Computed values

| Compound | System | Method | Remark | log10 uptake rate ratio (H-terminated Ge/SiO2) at 400 °C | log10 uptake rate ratio (H-terminated Ge/SiO2) at 500 °C | log10 uptake rate ratio (H-terminated Ge/SiO2) at 600 °C |
|---|---|---|---|---|---|---|
| Ge(100)-(2×1), with one H on each dimer atom versus amorphous SiO2 with 4.1 OH per nm² | initial uptake of SiH3Cl with no inhibitor, precursor at 10 Pa | transition-state theory on HSE06-D3(BJ)//r²SCAN+rVV10 (no better than guessing on published processes) | r2SCAN+rVV10 missed its lab check on sticking probabilities; first steps on ideal surfaces, not a film's selectivity; one patch of a glass that a learned potential made; the slab has a lower form; this approach missed its lab check on selectivity | -4.6 | -3.8 | -3.1 |